We ran r²SCAN on Zr2VSi (P4/n) and found that its net magnetization is 0.00 μ_B/atom.

We ran r2SCAN+rVV10 on CuCo2Se3 (C2/m, no. 12) and found that its crystallographic density D_x is 6.57 g cm⁻³, its energy above the convex hull of competing phases is 92 meV per atom, its cohesive energy is 3.94 eV atom⁻¹ and its total density of states (TDOS) at E_F is 0.39 per eV per atom.

We ran r2SCAN+U on DyNiPtO4 (P-1) (remark: 4f moments left out) and found that its net magnetization is 0.26 μ_B/atom.

When CoMn2WO6 (P-1, no. 2) is calculated with r2SCAN+U, the crystallographic density D_x is 6.40 g cm⁻³ and the energy above the convex hull of competing phases is 45 meV per atom.

When MnV2O5 (C2/c, no. 15) is calculated with HSE, the average altermagnetic splitting ⟨ΔE⟩ from HSE06 is 0.068 eV.

We ran r²SCAN on Ni3Pd11Sb2 (C2/m) and found that its formation enthalpy is -0.19 eV atom⁻¹.

When SiB2O5 (Ama2) is calculated with r²SCAN, the crystallographic density D_x is 1.84 g cm⁻³, the energy above the convex hull of competing phases is 37 meV per atom and the cohesive energy is 6.59 eV atom⁻¹.

When Bi2IrO6 (R-3, no. 148) is calculated with r²SCAN, the bulk modulus K is 71 GPa.